First-principles data

With G0W0 with spin-orbit coupling, we obtain for Sb2AsS2 in C2/m a computed band gap E_g of 0.62 eV.
Calculations on HfZr7O8Se8 in R3 with r2SCANh yield a computed band gap E_g of 3.00 eV.